Calculated properties

1. BiSbTe2Se, sheet: SevenNet-l3i5 (machine-learned potential) energy of mixing from Bi2Te2Se and Sb2Te2Se as such sheets 0.190 meV/atom
2. Bi3SbTe4Se2, atomically thin sheet: SevenNet-l3i5 (machine-learned potential) energy of mixing from Bi2Te2Se and Sb2Te2Se as such sheets 3.078 meV/atom